Calculated properties

AlIn4PSb4 (R3m, rhombohedral) by r²SCAN → bulk modulus B_0 48 GPa
XeF2 (I4/mmm), +1.5% uniaxial strain along [001] by mBEEF → conduction-band effective mass 1.86 m_0
hexagonal potassium bismuthide (P6_3/mmc, hexagonal), under 1 GPa pressure by PBEsol (remark: without LO-TO splitting) → highest phonon wavenumber at q = 0 (without LO–TO splitting) 139 cm⁻¹
lanthanum bismuthide (LaBi) (P4/mmm, tetragonal), under 4.5 GPa pressure by HSE06 → electronic DOS in a window of about ±0.2 eV centered on the Fermi energy 0.440 states/eV per atom
PtVS3Se (Pm, monoclinic), with the lattice vectors of SnPtS3Se by vdW-DF-cx → net magnetization 0.18 μ_B/atom
LiCd2GaTe4 (I-4) by LDA → conduction-band effective mass 0.11 m_0
In2AuCu2Co (P-4m2, tetragonal) by PBEsol → computed energy gap 0.00 eV
cyclooctasulfur monoxide (S8O) (Pca2_1, orthorhombic), under 8 GPa pressure by r2SCAN+D3(BJ) (remark: doubtful) → harmonic mean of the directional hole effective masses 1.125 m_0